SrRuO4 (I41/a) by r2SCAN+DMFT at 600 K with no U on the anions, paramagnetic, from the conductivity under 0.5 eV (remark: as a metal, which may be false) -> ħω_p (DMFT, σ(ω) integrated from 0 to 0.5 eV) 1.51 eV
Fe2MnSi (Fm-3m) by r2SCAN+DMFT at 600 K with a fixed double counting, paramagnetic, from the conductivity under 0.5 eV -> ħω_p (DMFT, σ(ω) integrated from 0 to 0.5 eV) 2.72 eV